{"compound": "Mg7BeSi16O40", "space_group": "P2", "method": "r2SCAN meta-GGA", "static dielectric constant": 4}
{"compound": "Ru₃OsSi₄", "space_group": "R3̄m, rhombohedral", "system": "(101̄4) surface", "method": "r2SCAN meta-GGA", "surface energy [J/m2]": 1.9}